Calculated properties

We ran r2SCAN on Pd₂Pt₃Zn [Fddd, No. 70] and found that its E_f is -0.3 eV/atom.
We ran r2SCAN on La₂Mg₁₆Ru [R3m, No. 160] and found that its E_f is 0.0 eV/atom.
We ran r2SCAN+rVV10 on Ga₂AlAsTe₃ [Cm, No. 8] and found that its E_f is -0.4 eV/atom.
We ran r2SCAN on TaAsO₄ [P1̄, No. 2] and found that its E_f is -2.3 eV/atom.
When sodium orthotellurate (Na₆TeO₆) [R3̄, No. 148] is calculated with r2SCAN, the E_f is -1.7 eV/atom.
We ran r2SCAN on Ba₃Zn₂In₃ [Cmcm, No. 63] and found that its E_f is -0.4 eV/atom.
When K3IBr6 [P21/c] is calculated with r2SCAN+rVV10, the E_f is -1.2 eV/atom.
We ran r2SCAN on orthorhombic perovskite GdRhO₃ and found that its E_f is -2.4 eV/atom.
When gold monofluoride (AuF) [P2₁/m, No. 11] is calculated with r2SCAN+rVV10, the E_f is -0.7 eV/atom.
When NiPdPt₂ [P4/mmm, No. 123] is calculated with r2SCAN, the E_f is -0.1 eV/atom.
When Y₂Ni₄Ga₃Sn [P4̄m2, No. 115] is calculated with r2SCAN, the E_f is -0.6 eV/atom.
When CrHf₃S₆ [R3̄, No. 148] is calculated with r2SCAN, the E_f is -1.6 eV/atom.
We ran r2SCAN on LuAg₂ [I4/mmm, No. 139] and found that its E_f is -0.3 eV/atom.
When CsCoPO4 [P21/c] is calculated with r2SCAN+U, the E_f is -2.3 eV/atom.
We ran r2SCAN on Y₃CuZn [Cmcm, No. 63] and found that its E_f is -0.2 eV/atom.
When CuGa₂Al₆ [Immm, No. 71] is calculated with r2SCAN, the E_f is 0.0 eV/atom.